Calculated properties

Q: What does r2SCAN give for the Zr$_{Si}$ defect in 4H-CSi (4H polytype, charge 0, on the Si site with 4 C at 1.88 to 1.89 Å) (remark: such values missed their lab check)?
A: The initial-state C 1s core-level binding-energy shift relative to the perfect crystal, averaged over 4 atoms 2.1 Å from the defect center is -0.54 eV, the initial-state ΔBE(C 1s) vs. defect-free crystal (single atom at r = 3.0 Å from defect center) is 0.35 eV and the initial-state C 1s core-level binding-energy shift relative to the perfect crystal, averaged over 2 atoms 3.6 Å from the defect center is 0.11 eV.

Task: estimate the r2SCAN result for a nearest-neighbor N$_{C}$–Si$_{C}$ pair in diamond (C) (charge -1) (remark: such values missed their lab check).
Answer: initial-state C 1s core-level binding-energy shift relative to the perfect crystal, averaged over 2 atoms 1.8 Å from the defect center -0.14 eV, initial-state ΔBE(C 1s) vs. defect-free crystal (single atom at r = 2.0 Å from defect center) -2.26 eV, initial-state ΔBE(C 1s) vs. defect-free crystal (single atom at r = 2.1 Å from defect center) -3.56 eV, initial-state C 1s core-level binding-energy shift relative to the perfect crystal, averaged over 2 atoms 2.3 Å from the defect center -2.01 eV, initial-state C 1s core-level binding-energy shift relative to the perfect crystal, averaged over 2 atoms 2.5 Å from the defect center -0.88 eV and initial-state ΔBE(C 1s) vs. defect-free crystal (single atom at r = 2.6 Å from defect center) -0.49 eV